DFT-PBEsol run on ZrVSi₂ (#26) finished: DOS near EF (about ±0.2 eV) = 0.668 states/eV per atom
HSEsol run on KNaCr2Se4 (C2/m), spins alternating (100) planes finished: net magnetic moment μ = 0.00 μB/atom
DFT-PBE run on PbTi₂NbO₆ (#155) finished: DOS near EF (about ±0.2 eV) = 0.516 states/eV per atom, spin polarization near the Fermi level = 28.30 %, max. atomic spin moment ms = 0.262 μB
DFT-PBEsol run on PbY₂Ta₂O₉ (#139), under an applied pressure of 4 GPa finished: calculated E_gap = 1.99 eV
DFT-PBEsol run on Li2TaNbSe6 (P4/m) finished: DOS near EF (about ±0.2 eV) = 0.262 states/eV per atom
DFT-PBE run on Cd2SnCuO4 (Pmm2) finished: net magnetic moment μ = 0.12 μB/atom
DFT-PBE run on TiVO₄ (#65), +0.8% equibiaxial strain in (100) finished: net magnetic moment μ = 0.17 μB/atom
DFT-r2SCAN run on Cd₃Zn₅S₈ (#156), uniaxially strained by +2% along [11̄00] finished: calculated direct band gap = 1.694 eV
DFT-r2SCAN run on L21 TiRu₂Al finished: DOS near EF (about ±0.2 eV) = 0.861 states/eV per atom, average Fermi velocity = 3.423 10⁵ m/s
DFT-PBE run on CuScO₂ (#123) (remark: doubtful: it includes the strain energy of another functional's geometry) finished: E_form = -1.79 eV atom⁻¹
PET-OMat-S (machine-learned potential) run on Ag₆InSi (#123), +1% equibiaxial strain in (001) finished: strain energy = 0.484 meV/atom, mean in-plane normal stress in the tension-positive convention = 0.267 GPa
DFT-PBE run on SrMnAsBi (#139) finished: volume = 26.7 Å^3/atom
PET-OMAD-S (machine-learned potential) run on Cs2GeSnCl6 (P4/mmm) (remark: without LO-TO splitting) finished: highest phonon wavenumber at q = 0 (without LO–TO splitting) = 234 1/cm
DFT (LDA) run on Li₂MgSn (#225), in the Li₂MgPb lattice finished: DOS near EF (about ±0.2 eV) = 0.228 states/eV per atom, average Fermi velocity = 8.055 10⁵ m/s
DFT-PBE run on CsSnClI₂ (#47) (remark: without LO-TO splitting) finished: highest phonon wavenumber at q = 0 (without LO–TO splitting) = 111 1/cm
DFT (LDA) run on Co₆ZrSiGe₅ (#183), +3% equibiaxial strain in (0001) (remark: doubtful: the average over energy may be far from the value at the Fermi level itself, and can even change the other way) finished: DOS near EF (about ±0.4 eV) = 0.749 states/eV per atom